Calculated properties

* orthorhombic TiSi3C4 (Amm2, no. 38): WC calculated band gap 1.4 eV
* KRbAl2S4 (Pm): GW (G₀W₀@HSE06) calculated band gap 5.4 eV
* cubic GaZnSc2 (Fm-3m, no. 225): HSEsol calculated band gap 0.0 eV
* orthorhombic Al2GaP3 (Imm2, no. 44), at 4 GPa: rSCAN calculated band gap 1.8 eV
* AsP3Te6 (Cm): r2SCAN+D3(BJ) calculated band gap 0.2 eV
* KCaBr3 (Cmcm), -2.25% biaxial strain in the (001) plane, other dimensions held: HSE06 calculated band gap 5.8 eV
* tetragonal Zn4As2IBr (I-4, no. 82), +1.6% biaxial strain in the (100) plane: evGW0@r2SCAN calculated band gap 2.4 eV
* trigonal NbHfLaO6 (P-31c, no. 163), +1% biaxial strain in the (0001) plane, other dimensions held: HSE12+SOC calculated band gap 5.8 eV